compound, space group, case, method, remark, result
Sb, Pm-3m, "(110) surface, ending in half a plane of Sb over Sb", r2SCAN+rVV10, -, change in distance of the outermost Sb atoms from the slab midplane on relaxation -0.17 Å
Zn2SnGeN4, "I-4, No. 82", "(110) facet, terminated by ZnGeN2 over N, from the bulk band edges", DFT-r2SCAN, -, ionization potential 6.19 eV
Y0.5Sr0.5PtSn, "Pnma, No. 62", statistically disordered mixed crystal, DFT-r2SCAN, -, heat of formation -1.03 eV atom⁻¹
TiSn7O16, Immm, interstitial Ti, r2SCAN with HSE06 band edges, further charges may be stable, E(+1/0) - E_VBM 3.37 eV; E_CBM - E(+1/0) 0.02 eV
CoZrF6, "R-3m, No. 166", -, r2SCAN+U, -, heat of formation -3.40 eV atom⁻¹
HfZrO4, "P-4m2, No. 115", "(001) facet, terminated by O over Hf, from the bulk band edges", DFT-HSE06, -, ionization potential 9.06 eV
Sb2Te2S, "Pnma, No. 62", "(010) facet, terminated by Sb2Te2S over Sb2Te2S", r2SCAN+rVV10, -, mean tensile surface stress (τ_11 + τ_22)/2 -0.2 N/m
C8H9CoNO6, "P-1, No. 2", "(010) facet, terminated by H over H, O and H", r2SCAN+rVV10, -, change in distance of the outermost H atoms from the slab midplane on relaxation -0.49 Å